DFT results

K2Mg2SbBi in I-4m2
functional: r²SCAN
remark: doubtful: two programs disagree under PBEsol
hole effective mass mh* harmonically averaged over directions: 0.326 m0

Cs2LaYO4 in P2/m
functional: optB88-vdW
remark: doubtful: it includes the strain energy of another functional's geometry
ΔEf: -3.01 eV/atom

YRh2Al2 in I4/mmm, tetragonal
functional: r²SCAN
bulk elastic modulus: 130 GPa

C12H8AgN5O3 in C2, monoclinic, 3 GPa
functional: HSE06+D3(BJ)
calculated energy gap: 3.03 eV

Al7P2As3Bi2 in R3m, rhombohedral, biaxial ε∥ = +0.8%, (0001) plane
functional: HSE06
calculated minimum vertical band gap: 0.400 eV

BaSrFeSbO6 in F-43m, cubic
functional: mBEEF
mean atomic volume: 13.0 Å^3/atom

In4Sn4BiSb3 in Cm, monoclinic
functional: r²SCAN
electronic DOS in a window of about ±0.4 eV centered on the Fermi energy: 0.384 states/eV per atom
ΔE vs. P3m1 order: 0.065 meV atom⁻¹

Ag2SiS2Se in Imm2
functional: HSE06
calculated minimum vertical band gap: 1.409 eV

Ag2PbSiO4 in P-6m2, hexagonal
functional: r²SCAN
density: 6.913 g/cm³
average distance from each atom to its closest neighbor: 2.020 angstrom
a-axis lattice constant: 3.878 angstrom
cell parameter along the c axis: 9.497 angstrom
average nearest-neighbor distance at the 2-coordinate Si site: 1.596 angstrom

NbWMoSe6 in Cm
functional: rev-vdW-DF2
electronic DOS in a window of about ±0.2 eV centered on the Fermi energy: 0.420 states/eV per atom

Sb8Se9 in R-3m, rhombohedral
functional: r2SCAN+D3(BJ)
mean atomic volume: 27.6 Å^3/atom

BaCdAsF in P4/nmm, tetragonal, under uniaxial strain of +0.75% in the [001] direction
functional: GW (G0W0@HSE06)
calculated minimum vertical band gap: 1.984 eV

Li3MoO3H3 in R3, rhombohedral
functional: DD-r2SCANH
calculated energy gap: 5.27 eV

Cs2CrClBr5 in I4mm, tetragonal
functional: vdW-DF-cx
magnetic moment per atom: 0.24 μ_B/atom

Cr5Ni in Cmmm
functional: r²SCAN
remark: doubtful
magnetic moment per atom: 0.65 μ_B/atom

CoIrSb2O8 in P-1, triclinic, biaxial ε∥ = -1.5%, (010) plane
functional: GGA-PBEsol
electronic DOS in a window of about ±0.4 eV centered on the Fermi energy: 0.472 states/eV per atom
strain energy Es: 3.373 meV atom⁻¹
average in-plane stress (σxx + σyy)/2 (tensile > 0): -3.005 GPa